First-principles data

At the HSE06 level, IrCo₈ (space group I4/mmm) shows a DOS within ~0.2 eV of E_F of 0.413 states/eV per atom, a DOS spin polarization near E_F of -51.41 % and a maximum local spin moment of 2.046 Bohr magnetons.
At the SevenNet-l3i5 (machine-learned potential) level, Co₃Pd₂Ni₃ (space group P3m1) shows a bulk modulus B_0 of 249 GPa.
According to HSE06, Ag₂H₂F₅ (100) (space group Immm) (slab thickness = 5.3 Å) has a calculated E_g of 0.00 eV.
According to HSE06, MgAuCu₂ (space group I4/mmm) has a DOS within ~0.2 eV of E_F of 0.241 states/eV per atom and an average v_F of 13.60 10⁵ m/s.
At the GW (G0W0@PBEsol) level, CsHgBrI₂ (space group P2₁/m) shows a calculated direct band gap of 3.916 eV.
According to r²SCAN, a neutral Zr vacancy in Zr4Co7Ge6 (space group Im-3m) (34-atom cell) has an average nearest-neighbor outward relaxation at the defect site of -0.071 Å and a maximum atomic displacement in the host lattice of 0.159 Å.
At the HSE06+D3(BJ) level, a neutral tellurium antisite on the sulfur site (next to 3 Hf) in HfSnS₂Te₂ (space group P3m1) (24-atom supercell, elemental reference states) (remark: doubtful: it includes the strain energy of another functional's geometry) shows an energy of formation of 1.22 eV.
At the BLYP level, Mg₂PdAl (0001) (space group P6₃/mmc) (slab thickness = 12.9 Å) (remark: doubtful: it includes the strain energy of another functional's geometry) shows a specific surface energy of 0.53 J/m^2.
At the r2SCAN+SOC level, InGa₂AlS₆ (001) (space group C2/c) (slab thickness = 6.2 Å) shows an ionization potential (IP) of 6.63 eV.
According to r²SCAN, InGa₃AlP₅ (010) (space group Cm) (slab thickness = 3.9 Å) has a specific surface energy of 0.69 J/m^2.
At the HSE06 level, Fr₃FeF₆ (space group Fm3̄m) shows an enthalpy of formation of -2.78 eV per atom.
According to rVV10, a sheet of NbSeSI2 (space group P-1) (1 layer) has an enthalpy of formation of -0.74 eV per atom.